Crystal; System; Functional; Remark; Result
O-terminated TiN(111) (a complete O layer on the sites of the next N layer, H on a third of the O) carrying the product of O-H* + WF6 → O-WF5* + HF; reaction WF5* + H2 → WHF4* + HF, simulation cell cross-section 0.93 nm²; r2SCAN+rVV10; -; "H–F separation at the saddle point for the bond that forms 1.13 Å; W–H separation at the saddle point for the bond that forms 1.83 Å; H-H distance at the transition state, for a bond that the reaction breaks 1.02 Å; dTS(W–F) of the bond cleaved in the reaction 2.16 Å; lower bound on the magnitude of the imaginary vibrational frequency at the transition state 505 1/cm; zero-point energy correction to the transition-state energy relative to the separated reactants 0.13 eV"
hydroxylated wz-ZnO(0001) slab with a bridging OH surface density of 5.6 nm⁻²; reaction MoF6 → MoF5* + F*, simulation cell cross-section 1.08 nm²; HSE06-D3(BJ)//r2SCAN+rVV10; "r2SCAN+rVV10 missed its lab check on barriers; other bonds change too; the polar slab has an unscreened field"; ΔETS (vs. separated reactants) -3.28 eV
amorphous Al2O3 with 7.2 OH per 100 Å² of surface; "reaction O-H* + MoCl5 → O-MoCl4* + HCl at a full inhibitor layer of 1,2-ethanedithiol (bound by ethanedithiol + OH* → C2H5S2* + H2O; 2.7 per nm²), simulation cell cross-section 1.11 nm²"; r2SCAN+rVV10; "not checked against measurements; an unconfirmed saddle; one patch of a glass that a learned potential made; the slab has a lower form"; "ΔETS (vs. separated reactants) 0.51 eV; transition-state energy relative to the adsorbed state 1.84 eV; ETS(inhibited) − ETS(uninhibited), each at its best site 1.82 eV"
W(110) (clean surface); "reaction WF6 → WF5* + F* at a full inhibitor layer of bis(dimethylamino)dimethylsilane (bound by SiMe2(NMe2)2 → SiC4H12N* + C2H6N*; 1.3 per nm²), simulation cell cross-section 1.48 nm²"; rev-vdW-DF2//r2SCAN+rVV10; "not checked against measurements; other bonds change too; the inhibitors move aside, over an unknown barrier"; energy of the adsorbed products relative to the separated reactants -2.94 eV
Ru(0001) (clean surface); "reaction RuO4 → RuO4* (between the inhibitors) at a full inhibitor layer of butanoic acid (bound by nPrCOOH → C4H7O2* + ½ H2; 6.3 per nm²), less one molecule per cell,, simulation cell cross-section 1.57 nm²"; rev-vdW-DF2//r2SCAN+rVV10; "not checked against measurements; the adsorbed precursor is ionized, so this holds only at about one per cell; the inhibitors move aside, over an unknown barrier; the top may be a constrained point on the way into the layer"; transition-state energy relative to the adsorbed state 0.82 eV
Cu(111) (clean surface); "reaction AlH3(NMe3) → AlH3* + NMe3* (AlH3(NMe3) = trihydrido(trimethylamine)aluminium) at a full inhibitor layer of aniline (bound by aniline → C6H6N* + ½ H2; 5.4 per nm²), simulation cell cross-section 1.48 nm²"; rev-vdW-DF2//r2SCAN+rVV10; "not checked against measurements; a surface atom is drawn up, over an unknown barrier; an inhibitor lifts off the surface, over an unknown barrier; from a constrained structure, not a true saddle; includes a rearrangement of the surface; other bonds change too"; "ΔETS (vs. separated reactants) 1.94 eV; transition-state energy relative to the adsorbed state 2.25 eV; ETS(inhibited) − ETS(uninhibited), each at its best site 2.71 eV"
amorphous Si3N4 with 4.3 NH2 and 4.3 NH per nm², carrying the product of Ru(PhEt)(Et-chd) → Ru(PhEt)* + Et-chd; reaction Ru(PhEt)* + H2 → Ru(PhEt)(H2) (which leaves the surface, with the co-reactant's H-H bond parted), 1.16 nm² supercell, gas pressure 10 Pa; transition-state theory on optB88-vdW//r2SCAN+rVV10; "not checked against measurements; a higher saddle may lie on the way; a lower path may exist; a spin crossing wasn't calculated; a structure isn't fully relaxed; an upper limit; includes a rearrangement of the surface; its edge-sharing tetrahedra may be unusually reactive; its electronic state is in doubt; one patch of a glass that a learned potential made; the final products' energy is unknown; the precursor's own reaction is doubtful; the reference surface relaxed to a lower form; the slab has a lower form; the surface rearranged as it relaxed"; "log₁₀ of the net reaction rate per surface site (s⁻¹) at 150 °C, side reactions ignored -1.4; log₁₀ of the net reaction rate per surface site (s⁻¹) at 250 °C, side reactions ignored -0.5; log₁₀ of the net reaction rate per surface site (s⁻¹) at 350 °C, side reactions ignored 0.1; log₁₀ of the net reaction rate per surface site (s⁻¹) at 450 °C, side reactions ignored 0.6"
methylated amorphous SiO2 (a model of SiOCH), with 2.8 Si-CH3 and 1.4 OH per nm²; reaction O-H* + Cu(dmap)2 → O-Cu(dmap)* + Hdmap (Cu(dmap)2 = bis(1-dimethylamino-2-propoxo)copper), 1.45 nm² cell, gas at 10 Pa; transition-state theory on HSE06-D3(BJ)//r2SCAN+rVV10; "r2SCAN+rVV10 missed its lab check on sticking probabilities; one patch of a glass that a learned potential made; the slab may have a lower form"; "Arrhenius activation energy for reaction from the adsorbed state (250 °C) 0.50 eV; log10(k/s⁻¹) from the adsorbed state at 250 °C 7.9; log10 of the rate constant of the reverse reaction in s⁻¹ at 250 °C 11.4; base-10 logarithm of the reactive sticking coefficient, 250 °C 0.0"
amorphous HfO2 with 6.7 OH per nm²; "reaction HfCl4 → HfCl3* + Cl* at a full inhibitor layer of 1,2,4-triazole (bound by triazole + OH* → C2H2N3* + H2O; 4.2 per nm²), less one molecule per cell,, 1.19 nm² cell"; ωB97M-V//r2SCAN+rVV10; "not checked against measurements; one patch of a glass that a learned potential made"; energy of the adsorbed products relative to the separated reactants -1.73 eV
rutile SnO2(110) with 4.7 nm⁻² terminal OH and 4.7 nm⁻² bridging OH; "reaction O-[C3H9Si]* + Ru(EtCp)2 → O-Ru(EtCp)* + [C3H9Si]EtCp (Ru(EtCp)2 = bis(ethylcyclopentadienyl)ruthenium) at a full inhibitor layer of (dimethylamino)trimethylsilane (bound by SiMe3(NMe2) + H* → SiC3H9* + C2H7N; 2.3 per nm²), 1.29 nm² supercell, gas pressure 10 Pa"; transition-state theory on HSE06-D3(BJ)//r2SCAN+rVV10; "not checked against measurements; from a constrained structure, not a true saddle; sensitive to the slab's thickness; with estimated vibrations"; log10(k/s⁻¹) from the adsorbed state at 250 °C -45.5
Mo(110), with half a layer of O in threefold hollows (2×1); MoOCl4 adsorbed, 1.12 nm² cell; r2SCAN+rVV10; "not checked against measurements; a lower, reacted state exists; a structure isn't fully relaxed; includes a rearrangement of the surface"; adsorption energy for molecular (undissociated) adsorption, negative if favorable -2.74 eV
amorphous InGaZnO4 with 6.9 OH per 100 Å² of surface; tetrakis(tert-butoxo)hafnium adsorbed, simulation cell cross-section 2.33 nm²; r2SCAN+rVV10; "not checked against measurements; includes a rearrangement of the surface; one patch of a glass that a learned potential made; the adsorbed molecule has a nearly broken bond; the slab has a lower form"; adsorption energy for molecular (undissociated) adsorption, negative if favorable -2.77 eV
Si(100)-(2×1), with one H on each dimer atom, carrying the product of Mo(C6H6)2 → Mo(C6H6)* + C6H6; reaction Mo(C6H6)* + H2 → Mo(H2)* + C6H6 (with further changes of bonds, with the co-reactant's H-H bond parted), simulation cell cross-section 1.18 nm²; HSE06-D3(BJ)//r2SCAN+rVV10; "not checked against measurements; other bonds change too; the precursor's own reaction is doubtful; the reference surface isn't in its lowest form; the reference surface relaxed to a lower form"; reaction energy to the fully separated products, referenced to the separated reactants 1.69 eV
amorphous WO3 with 4.1 OH per nm² (a model of tungsten's native oxide), carrying the product of Ru(PhEt)(Et-chd) → Ru(PhEt)* + Et-chd; reaction Ru(PhEt)* + H2 → RuH(PhEt)* + H* (with that H on an atom that held the fragment), simulation cell cross-section 1.46 nm²; r2SCAN+rVV10; "not checked against measurements; one patch of a glass that a learned potential made; the precursor's own reaction is doubtful"; energy of the adsorbed products relative to the separated reactants -0.25 eV